{"compound": "clean TiN (100) facet", "system": "reaction SiMe3(NHSiMe3) → hmds* + H* (by N-H scission, with the H going to the surface's N; SiMe3(NHSiMe3) = hexamethyldisilazane), A = 1.16 nm² per cell", "method": "r2SCAN+rVV10", "remark": "this method missed its lab check on barriers", "energy barrier with respect to the adsorbed state [eV]": 0.87, "transition-state energy referenced to the reactants at infinite separation [eV]": -0.13}
{"compound": "Si(100) (2×1) reconstructed surface with every dimer atom capped by one H", "system": "reaction Si-H* + MoOF4 → Si-F* + MoHOF3, A = 1.18 nm² per cell", "method": "r2SCAN+rVV10", "remark": "this method missed its lab check on barriers; an electron probably moves on adsorption", "energy barrier with respect to the adsorbed state [eV]": 0.90}
{"compound": "H-covered Si(001)-2×1, with its top three layers of Ge", "system": "reaction H* + H* → H2(g) (recombinative desorption) at the two atoms of one dimer (Ge-H and Ge-H), A = 2.36 nm² per surface cell", "method": "r2SCAN+rVV10", "remark": "this method missed its lab check on barriers; a higher saddle may lie on the way; other bonds change too; the surface rearranged as it relaxed", "reaction barrier [eV]": 2.24, "E_a,rev (from adsorbed products) [eV]": 0.90}
{"compound": "amorphous Si2N2O with 1.7 NH2, 3.4 OH and 3.4 NH per nm²", "system": "etch step (*NH)2(*O)SiF + HF(g) → (*NH)2SiF2 + *OH (HF breaking the Si-O back bond), at the Si that starts bonded to F at 1.59, O at 1.64, N at 1.69 and N at 1.71 Å, whose 1.64 Å bond breaks, 1.18 nm² cell", "method": "r2SCAN+rVV10", "remark": "this method missed its lab check on barriers; its edge-sharing tetrahedra may be unusually reactive; one patch of a glass that a learned potential made; one site of one small amorphous model; the surface is metastable, as it has a lower form", "reaction barrier measured from the adsorbed initial state [eV]": 1.33, "ΔE‡ measured from the separated reactants [eV]": 0.85, "backward barrier [eV]": 1.61}
{"compound": "am-HfO2 with 6.7 F per nm² of surface", "system": "ligand transfer F* + Si(CH3)3(NMe2) → NMe2* + SiF(CH3)3, which hands NMe2 to a top Hf atom (originally bonded to 5 F and 1 O), surface area of 1.19 nm² per cell", "method": "rev-vdW-DF2//r2SCAN+rVV10", "remark": "r2SCAN+rVV10 missed its lab check on barriers; one patch of a glass that a learned potential made; the surface is metastable, as it has a lower form", "reaction barrier with respect to the adsorbed reactant [eV]": 1.23, "energy of the TS referenced to the separated reactants [eV]": 0.25, "reverse activation barrier relative to the adsorbed products [eV]": 0.54, "overall energy barrier, desorption included (largest energy rise from any state to any later state) [eV]": 1.23}
{"compound": "amorphous Si3N4 with 4.3 F and 4.3 NH per nm²", "system": "reaction Ru(tmm)(CO)3 → RuC7H6O3* (in which the surface's Si-N bond parts; Ru(tmm)(CO)3 = tricarbonyl(trimethylenemethane)ruthenium), 1.16 nm² cell", "method": "optB88-vdW//r2SCAN+rVV10", "remark": "r2SCAN+rVV10 missed its lab check on barriers; its edge-sharing tetrahedra may be unusually reactive; one patch of a glass that a learned potential made; the slab has a lower form", "energy barrier with respect to the adsorbed state [eV]": 2.01, "transition-state energy referenced to the reactants at infinite separation [eV]": 1.19}
{"compound": "amorphous SiO2 with 4.1 OH per nm²", "system": "reaction Ru(PhEt)(Et-chd) → Ru(PhEt)* + Et-chd (Ru(PhEt)(Et-chd) = (1-ethyl-1,4-cyclohexadiene)(ethylbenzene)ruthenium) at a full inhibitor layer of (dimethylamino)trimethylsilane (bound by SiMe3(NMe2) + H* → SiC3H9* + C2H7N; 2.8 per nm²), 1.45 nm² cell", "method": "r2SCAN+rVV10", "remark": "not checked against measurements; a higher saddle may lie on the way; crowded by its periodic images; from a constrained structure, not a true saddle; one patch of a glass that a learned potential made; the constraint may raise the top; the slab has a lower form; the top is only rough", "energy barrier with respect to the adsorbed state [eV]": 4.10}
{"compound": "m-ZrO2(-111) surface hydroxylated with 4.5 bridge-bonded OH per nm²", "system": "reaction O-H* + SiH2(NEt2)2 → O-SiH2(NEt2)* + HNEt2 (first ligand exchange), A = 1.33 nm² per surface cell", "method": "rev-vdW-DF2//r2SCAN+rVV10", "remark": "r2SCAN+rVV10 missed its lab check on barriers; a higher saddle may lie on the way", "activation energy with respect to the adsorbed reactant [eV]": 0.31, "apparent barrier referenced to separated reactants [eV]": -1.15, "overall activation energy, largest rise from any state to a later one, with desorption included [eV]": 1.10}
{"compound": "amorphous Al2O3 surface with an OH density of 7.2 nm⁻²", "system": "reaction O-H* + WCl5 → O-WCl4* + HCl, A = 1.11 nm² per cell", "method": "HSE06-D3(BJ)//r2SCAN+rVV10", "remark": "r2SCAN+rVV10 missed its lab check on barriers; a lower path may exist; includes a surface proton's move; one patch of a glass that a learned potential made; the adsorbed molecule has a nearly broken bond; the slab has a lower form", "energy barrier with respect to the adsorbed state [eV]": 0.87}
{"compound": "clean AlN(0001) with N adatoms", "system": "reaction 2 N (adatoms) → N2(g) (desorption of a group V dimer) at two adatoms in neighbouring hollows (bare N and bare N), not counting the cost of moving one adatom there from the 2×2 pattern, 1.00 nm² cell", "method": "rev-vdW-DF2//r2SCAN+rVV10", "remark": "not checked against measurements; its electronic state is in doubt; the products lie above the transition state; the saddle covers only part of the step", "reaction barrier [eV]": 3.04}